DFT results

According to RPBE, Mg diffusion along the Σ9 (114)[1-10] symmetric tilt grain boundary in bcc Mo (remark: the same calculation in r2SCAN missed its lab check; may depend on the cell's width) has an E_m(Mg_i) along [1-10], interstitial or interstitialcy of 1.57 eV.